DFT results

Crystal	Space group	Theory	Result
intermetallic Zr5Ir6In	Immm	r²SCAN	mean Zr Bader volume 12.4 Å^3; mean Ir Bader volume 22.2 Å^3; mean In Bader volume 14.9 Å^3
Sr3CuFe2O9 (strontium copper iron oxide)	P-3m1	r2SCAN+U	mean Sr Bader volume 15.1 Å^3; mean Cu Bader volume 7.6 Å^3; mean Fe Bader volume 6.5 Å^3; mean O Bader volume 11.7 Å^3
intermetallic Ti5TaSn2	I4/mmm	r²SCAN	mean Ti Bader volume 13.4 Å^3; mean Ta Bader volume 25.9 Å^3; mean Sn Bader volume 26.1 Å^3
intermetallic V6W3Mo	P2_1/m	r²SCAN	mean V Bader volume 11.0 Å^3; mean W Bader volume 19.4 Å^3; mean Mo Bader volume 18.4 Å^3
Y4Pt2Ag	R-3m	r²SCAN	mean Y Bader volume 17.0 Å^3; mean Pt Bader volume 38.2 Å^3; mean Ag Bader volume 25.2 Å^3
RbKCo2Se4 (rubidium potassium cobalt selenide)	C2	r2SCAN+rVV10	mean Rb Bader volume 27.0 Å^3; mean K Bader volume 22.1 Å^3; mean Co Bader volume 12.9 Å^3; mean Se Bader volume 35.1 Å^3
intermetallic CaAgBi	P6_3/mmc	r2SCAN+rVV10	mean Ca Bader volume 15.4 Å^3; mean Ag Bader volume 25.7 Å^3; mean Bi Bader volume 39.0 Å^3
Fe3CrSn2(PO4)6	R3	r2SCAN+U	mean Fe Bader volume 7.9 Å^3; mean Cr Bader volume 7.4 Å^3; mean Sn Bader volume 16.2 Å^3; mean P Bader volume 2.8 Å^3; mean O Bader volume 15.4 Å^3
intermetallic Ti2Ni9Al	P4/mmm	r²SCAN	mean Ti Bader volume 8.8 Å^3; mean Ni Bader volume 12.4 Å^3; mean Al Bader volume 5.1 Å^3
intermetallic Ti3Mn4Ga	P4/mmm	r²SCAN	mean Ti Bader volume 11.3 Å^3; mean Mn Bader volume 16.6 Å^3; mean Ga Bader volume 16.2 Å^3
Mg3TaPt12	P4/mmm	r²SCAN	mean Mg Bader volume 5.0 Å^3; mean Ta Bader volume 11.4 Å^3; mean Pt Bader volume 18.2 Å^3
YNiTe2	P2/m	r2SCAN+rVV10	mean Y Bader volume 16.0 Å^3; mean Ni Bader volume 15.4 Å^3; mean Te Bader volume 35.9 Å^3
Sr2Ru2P2N	C2/m	r²SCAN	mean Sr Bader volume 18.0 Å^3; mean Ru Bader volume 17.6 Å^3; mean P Bader volume 22.8 Å^3; mean N Bader volume 13.3 Å^3
LaPdGeP	P4/nmm	r²SCAN	mean La Bader volume 21.9 Å^3; mean Pd Bader volume 20.0 Å^3; mean Ge Bader volume 16.6 Å^3; mean P Bader volume 27.4 Å^3
intermetallic MgZr5Zn3	P6_3/mcm	r²SCAN	mean Mg Bader volume 7.4 Å^3; mean Zr Bader volume 18.7 Å^3; mean Zn Bader volume 25.5 Å^3
LaAsP4	P2_1/m	r²SCAN	mean La Bader volume 22.6 Å^3; mean As Bader volume 26.9 Å^3; mean P Bader volume 22.3 Å^3
GdSb	Fm-3m	r2SCAN+rVV10	mean Gd Bader volume 19.3 Å^3; mean Sb Bader volume 41.3 Å^3
Yb3Pd	Pnma	r²SCAN	mean Yb Bader volume 25.0 Å^3; mean Pd Bader volume 36.9 Å^3
intermetallic LaMnAl4	Pmma	r²SCAN	mean La Bader volume 23.1 Å^3; mean Mn Bader volume 25.8 Å^3; mean Al Bader volume 16.1 Å^3
SrPd2O4	I41/a	r²SCAN	mean Sr Bader volume 15.9 Å^3; mean Pd Bader volume 14.0 Å^3; mean O Bader volume 12.2 Å^3
C13H18N2O5	P-1	r2SCAN+rVV10	mean C Bader volume 8.0 Å^3; mean H Bader volume 5.3 Å^3; mean O Bader volume 17.0 Å^3; mean N Bader volume 15.4 Å^3
ScW4O12	C2/m	r2SCAN+U	mean Sc Bader volume 8.6 Å^3; mean W Bader volume 9.5 Å^3; mean O Bader volume 13.5 Å^3
Zr6RhSb2 (zirconium rhodium antimonide)	P-62m	r²SCAN	mean Zr Bader volume 17.9 Å^3; mean Rh Bader volume 26.7 Å^3; mean Sb Bader volume 30.8 Å^3
Na2LiTlF6 (sodium lithium thallium fluoride)	P2_1/c	r²SCAN	mean Na Bader volume 8.2 Å^3; mean Li Bader volume 3.1 Å^3; mean Tl Bader volume 14.8 Å^3; mean F Bader volume 15.1 Å^3